| compound | symmetry | functional | remark | Ca2Si2As3Br3–Ca2Si2P3Br3 mixing energy (Cm endmembers as reference) [meV atom⁻¹] |
|---|---|---|---|---|
| Ca2Si2As2PBr3 | Cm | DFT-LDA | doubtful: it includes the strain energy of another functional's geometry | 1.126 |